At the r²SCAN level, KMoN2 (I-42d) shows an E_form of -0.53 eV per atom.
At the DD-r2SCANH with spin-orbit coupling level, monoclinic Ga2Si2O7 (No. 12) shows a DD-r²SCANH Eg(min. direct) − Eg(fundamental) of 0.00 eV.
At the r²SCAN level, Rb6OBr4 (R-3c) shows a shear modulus G of 8 GPa and an elastic modulus of 20 GPa.
At the r2SCANh level, double perovskite Ba2MnWO6 (No. 225) shows a total magnetic moment per atom of 0.00 μ_B/atom.
According to r²SCAN, cubic Ta3V3C (No. 227) has a theoretical density of 11.80 g/cm³, an E_hull (compound itself excluded from the hull) of 21 meV per atom, a crystal binding energy relative to isolated atoms of 6.81 eV per atom and an electronic density of states at the Fermi level N(EF) of 0.84 per eV per atom.
According to r2SCANh, triclinic Ca7ZnMo8O32 (No. 1) (no spin) has an E_form of -2.62 eV per atom.
According to QSGW with the vertex, rhombohedral SnSbTe3 (No. 148) has a vertex-corrected QSGW band gap of 0.28 eV and a smallest direct gap in vertex-corrected quasiparticle self-consistent GW of 0.28 eV.
At the r2SCANh level, hexagonal Ti2SiN (No. 194) shows an E_form of -1.33 eV per atom.
According to r²SCAN, monoclinic Pd4AgGa (No. 12) has a computed band gap Eg of 0.00 eV.
According to the study of a molecule's splitting in DFT (r2SCAN, on a path from the gas that only a learned potential relaxed), a (10-10)-oriented hexagonal PuPt5 surface (No. 191) (remark: on the PuPt side of (10−10)) has a r2SCAN H2S(g) dissociative chemisorption barrier of 0.00 eV.
At the r2SCAN+rVV10 level, monoclinic Sc3SiTe2 (No. 12) shows a shear modulus G of 46 GPa and an elastic modulus of 114 GPa.
According to r²SCAN, rhombohedral Ca2RhCu3 (No. 166) has a total magnetic moment per atom of 0.00 μ_B/atom.
According to the study of doping limits (r2SCAN, against HSE06's band edges), CsErZnTe3 (Cmcm) has an n-type Fermi-level limit below EC of 0.39 eV, a p-type pinning energy relative to the VBM of -0.59 eV and a max(n-type doping limit below CBM, p-type doping limit above VBM) of 0.39 eV.
At the HSE level, monoclinic Sc2O2(SeO3) (No. 14) shows a computed band gap Eg of 5.82 eV.
At the r²SCAN level, tetragonal NaBaMn4As4 (No. 123) shows a total magnetic moment per atom of 0.00 μ_B/atom.
According to r²SCAN, orthorhombic LaCoAl4 (No. 51) has a shear modulus G of 65 GPa and an elastic modulus of 156 GPa.
At the r²SCAN level, orthorhombic LaRu2GeN (No. 63) shows a shear modulus G of 70 GPa and an elastic modulus of 185 GPa.
According to HSE, LaO(O2) (Cmcm) has a volume per atom of 13.5 Å^3/atom.
At the r2SCAN+rVV10 level, a (20-21)-oriented hexagonal CdAl5 surface (No. 191) shows a work function φ of 4.19 eV.
At the r2SCAN+rVV10 level, a (100)-oriented cubic perovskite SrNbO3 surface (No. 221) shows a work function φ of 2.60 eV.
According to r²SCAN, cubic KMgBO3 (No. 198) has a bulk modulus B of 62 GPa.
According to r²SCAN, the (120) surface of Mg4ZnS5 (I-4) has an IP of 6.54 eV.
At the r²SCAN level, a (10-10)-oriented hexagonal Tm5MgIn3 surface (No. 193) shows a work function φ of 3.94 eV.
According to r²SCAN, hexagonal NaNi6Ge4 (No. 187) (remark: −0.90 eV on another face) has an E_ads(H) from r2SCAN of -0.485 eV.